First-principles data

ruthenocene on a clean rhodium (111) surface, coverage 1.01 per nm², intact / vdW-DF2 (remark: partly dissociated, with a bond stretched by over 18%; at best metastable, as a reacted form is lower in r2SCAN+rVV10) / shortest bond from adsorbate Ru to surface Rh: 2.53 Å